Calculated properties

Within HSE06, C$_4$H$_6$CdN$_8$S$_2$ [P2$_1$/c, monoclinic] is found to have a computed band gap of 4.3 eV. CsTl2SrCl5 [Immm] was studied in HSE06, where its computed band gap equals 5.1 eV. Within r2SCAN, CsYO$_2$ [P6$_3$/mmc, hexagonal] is found to have a computed band gap of 3.4 eV. Within HSE06, Ra$_2$EuBiO$_6$ [C2/m, monoclinic] is found to have a computed band gap of 3.2 eV. Within HSE06, In3AlF6 [Immm] is found to have a computed band gap of 3.5 eV. VFe$_2$ [I4/mmm, tetragonal] was studied in r2SCAN, where its computed band gap equals 0.0 eV. Rb3MoF6 [P21/c] was studied in HSE06, where its computed band gap equals 4.0 eV. Y2MnS4 [Cmc21] was studied in r2SCAN, where its computed band gap equals 1.3 eV. Mg$_3$Sc$_4$S$_8$ [C2/m, monoclinic] was studied in r2SCAN, where its computed band gap equals 0.0 eV. Na$_2$GaCrF$_8$ [Cmmm, orthorhombic] was studied in r²SCAN+U, where its computed band gap equals 3.4 eV. Within HSE06, Fe$_2$B$_7$ [Pbam, orthorhombic] is found to have a computed band gap of 0.0 eV. Within HSE06, Cs2Ba2US6 [C2/m] is found to have a computed band gap of 2.4 eV. Within r2SCAN, Y4GaCTe [Cmcm] is found to have a computed band gap of 0.0 eV. Sr2Zn4In3Ga [P-4m2] was studied in r2SCAN, where its computed band gap equals 0.0 eV. Within HSE06, LiGd$_2$MoO$_6$ [C2/m, monoclinic] is found to have a computed band gap of 1.9 eV. Ca(N$_3$)$_2$ [Fddd, orthorhombic] was studied in GW (G₀W₀@r²SCAN), where its computed band gap equals 6.7 eV.